Pb5CdS5Se in P3m1, ε_[0001] = +1%, uniaxial by MACE-MPA-0 (machine-learned potential) -> energy difference ΔE with respect to the unstrained lattice 0.324 meV atom⁻¹, tension-positive uniaxial stress 0.387 GPa
3R-silver indium oxide, ε_[1-100] = -1.2%, uniaxial by PET-OMat-S (machine-learned potential) -> energy difference ΔE with respect to the unstrained lattice 0.850 meV atom⁻¹, tension-positive uniaxial stress -1.468 GPa
hafnium zirconium titanium sulfide HfZrTiS6 in P3m1, ε_[11-20] = -0.75%, uniaxial by r²SCAN+D3(BJ) -> energy difference ΔE with respect to the unstrained lattice 0.537 meV atom⁻¹, tension-positive uniaxial stress -1.079 GPa
CuAu-ordered InGaP2 in P-4m2, +1% uniaxial strain along [001] by rVV10 -> energy difference ΔE with respect to the unstrained lattice 0.497 meV atom⁻¹, tension-positive uniaxial stress 0.713 GPa
luzonite-type In0.25Ga0.75N, ε_[110] = +1%, uniaxial by PBEsol -> energy difference ΔE with respect to the unstrained lattice 0.754 meV atom⁻¹, tension-positive uniaxial stress 2.289 GPa
MoRuIrO6 in P3m1, -1% biaxial strain in the (0001) plane by PET-OMat-S (machine-learned potential) -> energy difference ΔE with respect to the unstrained lattice 2.597 meV atom⁻¹, mean biaxial stress (tension positive) -4.180 GPa
kesterite Ag2ZnSnTe4, under biaxial strain of +1.5% in the (001) plane by r²SCAN -> energy difference ΔE with respect to the unstrained lattice 1.890 meV atom⁻¹, mean biaxial stress (tension positive) 0.617 GPa
GaAlB2P4 in Pm, under biaxial strain of -2.4% in the (100) plane by r²SCAN -> energy difference ΔE with respect to the unstrained lattice 16.64 meV atom⁻¹, mean biaxial stress (tension positive) -7.227 GPa